DFT results

According to MACE-MPA-0+D3(BJ) (machine-learned potential), a C_N center (site 3 of 4) in Sc5InN6 in P2/m, no. 10 (1 in 12) has a substitution energy of 3.57 eV.

According to PBEsol, a P_Se center (site 2 of 3) in ZnCr2O2Se2 in Cm, no. 8 (1 in 8) has a substitution energy of 0.98 eV.

According to PET-OMAD-S (machine-learned potential), a Sc_Ti center in TiMoAl6 in P4/mmm, no. 123 (under -1.2% of biaxial strain in the (001) plane, 1 in 4) has a substitution energy of 0.34 eV.

At the PET-OMat-S (machine-learned potential) level, a S_N center in Hf4C3N in Cmmm, no. 65 (1 in 4) shows a substitution energy of 1.91 eV.